Calculated properties

- intermetallic Ta3Mo (space group Fm-3m, #225), neutral Mo antisite on the Ta site (next to 4 Mo and 4 Ta), 32-atom cell: r²SCAN mean outward displacement of first-shell atoms from the defect site -0.038 angstrom, greatest distance moved by any host atom 0.051 angstrom
- hafnium zirconium copper silicide HfZrCuSi4 (space group Cmcm, #63), (001) surface plane, 9.1 Å film: r²SCAN ⟨dNN⟩ 2.487 angstrom, film thickness (nucleus to nucleus) 7.550 angstrom, shortest nearest-neighbor distance 2.250 angstrom
- intermetallic Ta2Ru3 (space group I4/mmm, #139), (110) surface plane, 6.7 Å film: GGA-PBEsol near-Fermi-level density of states (DOS, window half-width ≈ 0.2 eV) 1.191 states/eV per atom
- intermetallic Y3Pt2AuZn3 (space group P-62m, #189): r²SCAN+SOC calculated energy gap 0.00 eV